GLLB-SC predicts that MgZnSe2 (space group P3m1) has a calculated band gap of 3.10 eV. HSE06 gives monoclinic ordered Hf0.5Ti0.5O2(001) surface (space group P2/c) (7.7 Å film) a calculated band gap of 3.85 eV. As measured, Hf0.5Ti0.5O2 (orthorhombic, Pbcn) has an optical gap of 3.42 eV (nanostructure, nanocrystalline sputtered film, allowed indirect transition, optical transmission).